At the DFT-r2SCAN level, the (131) surface of ScAl2 (space group Cmmm) shows a work function of 4.10 eV.
At the r2SCAN+rVV10 level, Pd$_5$S$_2$ (space group C2/c, monoclinic) shows a bulk modulus of 146 GPa.
At the PBE0 level, a neutral O monovacancy (VO) in Bi$_3$Al$_5$O$_{12}$ (space group Ia$\bar{3}$d, cubic) (at the O-rich extreme) shows a formation energy of 5.36 eV.
At the DFT-PBEsol level, AgCu$_7$P$_8$N$_{16}$ (space group I$\bar{4}$, tetragonal) shows a bulk modulus of 220 GPa.